Calculated properties

BLYP run on CaPtGeSi₂ (I4mm), substitutional Zn on the Ge site, sublattice concentration 1/9 finished: near-Fermi-level density of states (DOS, window half-width ≈ 0.4 eV) = 0.294 states/eV per atom
r²SCAN run on Ag₃Cu₄ (I4/mmm), substitutional Ni on the Ag site (12-fold site), sublattice concentration 1/15 finished: near-Fermi-level density of states (DOS, window half-width ≈ 0.4 eV) = 0.305 states/eV per atom
rVV10+SOC run on Ti₃Sn (Pm3̄m), substitutional As on the Sn site, sublattice concentration 1/8 finished: near-Fermi-level density of states (DOS, window half-width ≈ 0.4 eV) = 1.486 states/eV per atom
PBEsol+U run on Sr₃CuPtO₆ (C2/c), substitutional Nb on the Pt site, sublattice concentration 1/4 (remark: not the ground state) finished: net magnetic moment of the simulation cell (spin only) = 3 μ_B, maximum site-projected spin moment = 0.593 μ_B